First-principles data

CuNbO3 [R-3] by MACE-MPA-0 (machine-learned potential) => second-order elastic constant C11 219.2 GPa, second-order elastic constant C12 127.2 GPa, second-order elastic constant C13 66.20 GPa, second-order elastic constant C33 114.8 GPa, second-order elastic constant C44 -5.02 GPa
BaO [P63mc, no. 186] by r²SCAN+rVV10 (remark: doubtful: the cell is unstable against strain in DFT) => second-order elastic constant C11 71.59 GPa, second-order elastic constant C12 79.94 GPa, second-order elastic constant C13 24.54 GPa, second-order elastic constant C33 68.69 GPa, second-order elastic constant C44 20.72 GPa
PtMoTi2 [P4/mmm, no. 123] by GGA-PBEsol (remark: doubtful: the k-mesh, or the interpolation on it, may be too coarse) => second-order elastic constant C11 275.5 GPa, second-order elastic constant C12 191.9 GPa
Cu6Ti2B [Fm-3m, no. 225] by PET-OMat-S (machine-learned potential) => second-order elastic constant C11 165.4 GPa, second-order elastic constant C12 120.1 GPa, second-order elastic constant C44 -98.47 GPa